First-principles data

Crystal  Space group  System  measured  Method  Remark  Result
Si32P4O74 supercell representing PSG with Si/P = 8  -  reaction P-O + H2 → P-H + H-O of one molecule with one P-O bond, at one 1.58 Å bond of the attacked PO4 unit, selected for low transition-state energy, the leaving O bridging 1 P and 1 Si at an angle of 143°  -  PBE0-D3(BJ) on r2SCAN+rVV10 geometries  not checked against measurements; the glass is a bond-switching model  E(pre-reaction complex) − E(empty glass) − E(free molecule) -0.03 eV
Al(OEt)3 adsorbed on bare Cu(111)  -  molecular adsorption, coverage 0.67 nm⁻²  -  r2SCAN+rVV10  this method missed its lab check; counts from the monomer, though the vapour can be largely dimers  energy of adsorption, negative when adsorption is favorable -2.10 eV
Ir  Fm-3m  interstitial B atom  -  LAK + defect scattering theory  spin-orbit coupling would change it  residual resistivity increase per at.% of defects, dilute limit 1.91 μΩ cm per at.%
amorphous SiO2 with a surface OH density of 4.1 nm⁻²  -  band of the Si-O stretch of OH bonded to Si (mixed with the motion of the slab's own bonds; the higher in wavenumber of 2 such; one mode per cell) at the reacting site before the step O-H* + SiCl4 → O-SiCl3* + HCl, supercell cross-section 1.5 nm²  -  PBEsol  not checked against measurements; one small patch, and a learned potential made the glass; rough, from few k-points  sum of the two in-plane components of the infrared intensity per cell 29 km/mol
bare (110) face of tungsten  -  reaction [C5H4N]* + HfCp(NMe2)3 → NMe2* + [C5H4N]Hf(C5H5)(NMe2)2* (HfCp(NMe2)3 = (cyclopentadienyl)tris(dimethylamido)hafnium) at a full inhibitor layer of pyridine (bound by pyridine → C5H4N* + ½ H2; 4.7 per nm²), less one molecule per cell,, lateral cell area 1.48 nm², under 10 Pa of gas  -  transition-state theory on optB88-vdW//r2SCAN+rVV10  not checked against measurements; a structure isn't fully relaxed; from a constrained structure, not a true saddle; with estimated vibrations  common logarithm of the forward reaction rate coefficient (per second, from the adsorbed state) at 250 °C -22.0
β-Si3N4(0001) with 6.0 NH2 and 6.0 NH per nm²  -  etch step (*N)2(*NH)SiF + HF(g) → (*N)(*NH)SiF2 + *NH (HF breaking the Si-N back bond (to *N), with a neighbouring group of the surface as the proton's relay), 1.50 nm² cell  -  ωB97M-V//r2SCAN+rVV10  not checked against measurements  E_ads before reaction (negative = bound) -0.66 eV; reaction energy referenced to the separated reactants 0.09 eV; E_rxn at the lowest-energy site found, separated reactants → product -0.24 eV
amorphous Si2N2O with 1.7 NH2, 3.4 OH and 3.4 NH per nm²  -  reaction SiCl4 → SiCl3* + Cl*, 1.18 nm² cell, gas at 10 Pa  -  transition-state theory on r2SCAN+rVV10  this method missed its lab check on sticking probabilities; its edge-sharing tetrahedra may be unusually reactive; one patch of a glass that a learned potential made; the product can fall back, so it assumes a further step that takes 1 s; the slab has a lower form; with estimated vibrations  log10 of the site-normalized net reaction rate in s⁻¹ at 150 °C, with competing channels neglected -3.1; log10 of the site-normalized net reaction rate in s⁻¹ at 250 °C, with competing channels neglected -2.7; log10 of the site-normalized net reaction rate in s⁻¹ at 350 °C, with competing channels neglected -3.1; log10 of the site-normalized net reaction rate in s⁻¹ at 450 °C, with competing channels neglected -4.5
c-Si  -  substitutional In adjacent to an interstitial O atom, charge 0, spin 1/2, about Cs symmetry, nucleus: Si with 3 Si at 2.32 to 2.35 Å and 1 In at 2.53 Å, 3.79 Å from the atom with the most spin  -  PBEsol on HSE06 geometries  -  atomic spin population (Voronoi partitioning) 0.090 electrons
bond cleavage in MoO(OH)Br2* yielding MoO2Br2* and H* on the Mo/N-terminated (001) facet of β-phase Mo2N  -  -  -  optB88-vdW//rev-vdW-DF2  this method puts whole depositions too far uphill  reaction energy at infinite separation of the adsorbed species -0.75 eV
hydroxylated hexagonal La2O3(0001) (rearranged, surface OH) with 1.7 HF/nm² adsorbed  -  1.20 nm^2 surface supercell  -  HSE06//r2SCAN+rVV10  a rebuilt layer, which a real surface needn't reach  vacuum-level shift ΔE_vac from the unmodified surface, with the slab-interior potential as reference 0.30 eV
near-interface Si dangling bond with two Si and one O back-bonds at SiO2 on Si-strained Si0.75Ge0.25(001)  -  0.7 Å into the Si0.75Ge0.25 from interface 2, total charge -1, reaction: Si-H + H in a bond of the channel → bare Si + H2  -  HISS + transition-state theory with a kT/h prefactor  one path at one site in one model; the bonds that change differ from those named; the products have a lower arrangement; the same calculation in HSE06 missed its lab check  zero-point-corrected log10 of the reverse reaction rate in s⁻¹ at 125 °C 10.9; zero-point-corrected log10 of the reverse reaction rate in s⁻¹ at 400 °C 12.0
gas-phase reaction BMe2(NEt2) → BHMe2 + EtN=CHMe  -  -  -  transition-state theory on CCSD(T)//PBE0-D3(BJ)  not checked against measurements  decadic logarithm of k∞ in s⁻¹ at a temperature of 200 °C -12.7; decadic logarithm of k∞ in s⁻¹ at a temperature of 300 °C -8.1; decadic logarithm of k∞ in s⁻¹ at a temperature of 400 °C -4.9
CaCl2-type PtO2  -  -  PtO2 (phase not stated): formation enthalpy = -134 kJ/mol (298 K)  RPBE//rev-vdW-DF2  not checked against measurements  formation energy from the elements -0.29 eV/atom
decomposition CH2NH* → CHNH* + H* over Si-terminated PtSi(011), indexed with b < a < c  -  -  -  optB88-vdW//rev-vdW-DF2  the same calculation in rev-vdW-DF2 missed its lab check  ETS − EIS, with the adsorbed reactant as initial state 1.23 eV; transition-state level on the energy profile, with the gas-phase reactant as zero -0.77 eV
the gas-phase reaction Ta(NMe2)5 + H2S → Ta(NMe2)4(SH) + HNMe2  -  -  -  ωB97M(2)//PBE0-D3(BJ)  not checked against measurements; the barrier from the reactants' complex may be much higher  Δ‡H (one step, 298 K, from separated reactants) 10.4 kJ/mol
gas-phase ligand exchange Al(CH3CH(CH3)O)(CH3)2 + Si2H6 → AlH(CH3CH(CH3)O)(CH3) + CH3SiH2SiH3  -  -  -  PW6B95-D3(BJ)//ωB97X-D3(BJ)  not checked against measurements  ΔH‡(298 K) relative to separated reactants on the singlet surface 85.7 kJ/mol
CH3NC(CH2)NCH2 on Si-terminated RhSi(011) in the MnP structure, indexed with b < a < c  -  -  -  rev-vdW-DF2  -  total net Bader charge summed over the adsorbate atoms -1.32 e; Δφ on adsorption at 1.58 nm² per adsorbate -0.28 eV; highest harmonic wavenumber of the adsorbate 3135 cm-1
bare Ag(111)  -  etch step HF(g) → F (on 1 Ag) + H (on 3 Ag) (HF breaking its H-F bond), 1.15 nm² cell  -  transition-state theory on rev-vdW-DF2//r2SCAN+rVV10  not checked against measurements  base-10 logarithm of the forward rate per unoccupied site in s⁻¹, from the gas at 1 Torr, 25 °C -12.4; base-10 logarithm of the forward rate per unoccupied site in s⁻¹, from the gas at 1 Torr, 250 °C -5.5; base-10 logarithm of the forward rate per unoccupied site in s⁻¹, from the gas at 1 Torr, 600 °C -1.7; log10 k_ads→TS (s⁻¹) at 25 °C, adsorbed state as reactant -6.4
4H-SiC/SiO2 heterostructure formed on the polar faces (model no. 4)  -  C atom (bonded to 3 Si at 1.83 to 1.84 Å; 0.0 Å from the defect's centre; 1.0 Å into the 4H-SiC from the interface at the C face (000-1) of 4H-SiC) at a C dangling bond (backed by three Si) (charge 0; spin moment 1 μB; 1.0 Å into the 4H-SiC from the interface at the C face (000-1) of 4H-SiC) in a stack  -  HSE06  one small model of the interface  ground-state IAO charge of C -0.84 e
bare amorphous InGaZnO4  -  C atom (bonded to 3 H and Ga, and to Zn of the surface) of intact adsorbed GaMe3, coverage 0.86 per nm²  -  HSE06 ΔSCF on r2SCAN+rVV10 geometries  not checked against measurements; one small patch, and a learned potential made the glass; at best metastable, as a reacted form is lower  C 1s CLS (ref.: C bonded to 3 H and Ga in GaMe3 gas) 0.02 eV
reaction of [TaO(OH)3(H2O)2] with C2H5NO2 in water to give [TaO(C2H4NO2)(OH)2(H2O)] and 2 H2O  -  ligand, in any protonation state: glycinate  -  ωB97M-V/SMD//B3LYP-D4 with 12 explicit outer waters plus a DLPNO-CCSD(T) correction found without them  not checked against measurements, and ωB97M-V/SMD's mean absolute error on binding constants is 1.8 log units  log K at 25 °C 3.6
CH3N(CH3)CCH on the mixed aluminum/nickel-terminated NiAl (110) surface  -  -  -  detailed balance with unit sticking on r2SCAN+rVV10//rev-vdW-DF2  the same calculation in rev-vdW-DF2 missed its lab check on binding energies  log10 of the desorption rate constant in s⁻¹ at 200 °C -10.3; log10 of the desorption rate constant in s⁻¹ at 300 °C -5.4; log10 of the desorption rate constant in s⁻¹ at 400 °C -1.9
tetragonal P42/nmc phase of Hf0.5Zr0.5O2 with Ge on 3.12% of the cation sublattice and charge-uncompensated vacancies on 1.56% of the O sublattice  -  fully relaxed Zr16Hf15GeO63 supercell, one special quasi-random structure  -  r²SCAN  not checked against measurements; the tetragonal cell is distorted, and is tetragonal only on average  shortest axis of the pseudocubic unit cell 5.083 Å; intermediate pseudocubic lattice parameter 5.088 Å; max(apc, bpc, cpc) 5.212 Å
an isolated pair of neutral H and La atoms  -  lowest electronic state found  -  scalar-relativistic r2SCAN  -  highest occupied molecular orbital (HOMO) energy at r = 0.6 Å -3.20 eV; highest occupied molecular orbital (HOMO) energy at r = 0.7 Å -3.31 eV; highest occupied molecular orbital (HOMO) energy at r = 0.8 Å -3.45 eV; highest occupied molecular orbital (HOMO) energy at r = 0.9 Å -3.50 eV; highest occupied molecular orbital (HOMO) energy at r = 1 Å -3.53 eV; highest occupied molecular orbital (HOMO) energy at r = 1.1 Å -3.52 eV